CoNiO2 [#166]
functional: PBE
density of states within about 0.4 eV of the Fermi level: 0.639 states/eV per atom
spin polarisation near the Fermi level: -86.90 %
largest spin moment on one atom: 2.378 μB

CrW [#221]
functional: PBEsol
remark: doubtful
density of states within about 0.4 eV of the Fermi level: 0.562 states/eV per atom
Drude plasma energy (mean over directions): 5.324 eV
resistivity times mean free path, ρλ (mean over directions): 8.849 10⁻¹⁶ Ω m²
energy of mixing from Cr and W in the Im-3m structure: 30.47 meV/atom

Zr3CN2 [I4/mmm], O substituting for N, 10% O
functional: r²SCAN
density of states within about 0.4 eV of the Fermi level: 0.243 states/eV per atom

TaNb2Co8Al [#8]
functional: PBE
density of states within about 0.4 eV of the Fermi level: 0.727 states/eV per atom
energy of mixing from Ta3Co8Al and Nb3Co8Al in the C2/m structure: 0.212 meV/atom